crystal; system; method; remark; result
bare W(110); "reaction [C6H5N]H* + SiH2(NEt2)2 → [C6H5N]SiH2(NEt2)* + HNEt2 (SiH2(NEt2)2 = bis(diethylamino)silane) at a full inhibitor layer of aniline (bound by aniline → C6H6N* + ½ H2; 2.7 per nm²), 1.48 nm² cell"; r²SCAN+rVV10; an unconfirmed saddle; "TS H···N distance, shorter reacting contact 1.28 Å; max of the two reacting H-N distances at the TS 1.34 Å; TS Si···N distance, shorter reacting contact 1.84 Å; max of the two reacting Si-N distances at the TS 2.00 Å"
amorphous HfO2 with 6.7 OH/nm²; GaCl3 adsorbed, 1.19 nm² supercell; transition-state theory on r²SCAN+rVV10; "not checked against measurements; includes a surface proton's move; one patch of a glass that a learned potential made"; "Arrhenius activation energy for molecular desorption (250 °C) 2.30 eV; log10(ν_des / s⁻¹) for desorption of the intact molecule at 250 °C 17.3; log10 of the molecular desorption rate constant in s⁻¹ at 150 °C -10.1; log10 of the molecular desorption rate constant in s⁻¹ at 250 °C -4.8; log10 of the molecular desorption rate constant in s⁻¹ at 350 °C -1.3; log10 of the molecular desorption rate constant in s⁻¹ at 450 °C 1.3"
TiN(100) (clean surface); "Mo(CO)6 adsorbed on a full inhibitor layer of ethanol (bound by EtOH → C2H5O* + ½ H2; 6.7 per nm²), less one molecule per cell,, 1.78 nm² supercell, gas pressure 10 Pa"; transition-state theory on rev-vdW-DF2//r²SCAN+rVV10; "not checked against measurements; with estimated vibrations"; common logarithm of the fraction of sites occupied by the intact molecule at equilibrium at 250 °C, disregarding reactions -9.1
clean (10-10) facet of Ru; "reaction [C6H5N]H* + Ru(EtCp)2 → [C6H5N]Ru(EtCp)* + EtCpH (Ru(EtCp)2 = bis(ethylcyclopentadienyl)ruthenium) at a full inhibitor layer of aniline (bound by aniline → C6H6N* + ½ H2; 3.3 per nm²), 0.92 nm² supercell"; rev-vdW-DF2//r²SCAN+rVV10; "not checked against measurements; a spectator ligand has slipped on or left its metal; an unconfirmed saddle; its electronic state is in doubt; r2SCAN+rVV10's magnetism here may be an artefact"; apparent activation energy relative to the separated reactants 2.44 eV
α-cristobalite SiO2(101) surface with 4.9 Si-H groups per nm²; tetrakis(ethylmethylamido)hafnium adsorbed, 1.63 nm² supercell; ωB97M-V//r²SCAN+rVV10; not checked against measurements; molecular adsorption energy (negative if bound) -0.79 eV
clean (111) facet of Cu; "reaction Ru(EtCp)2 → Ru(EtCp)* + EtCp* (Ru(EtCp)2 = bis(ethylcyclopentadienyl)ruthenium) at a full inhibitor layer of 1-hexene (bound by BuCHCH2 → C6H11* + ½ H2; 2.7 per nm²), less one molecule per cell,, 1.48 nm² supercell, gas pressure 10 Pa"; transition-state theory on r²SCAN+rVV10; "not checked against measurements; from a constrained structure, not a true saddle; the inhibitors move aside, over an unknown barrier; the product can fall back, so it assumes a further step that takes 1 s; with estimated vibrations"; "log10 of the net rate per site in s⁻¹ at 150 °C, ignoring competing reactions -18.8; log10 of the net rate per site in s⁻¹ at 250 °C, ignoring competing reactions -17.6; log10 of the net rate per site in s⁻¹ at 350 °C, ignoring competing reactions -16.8"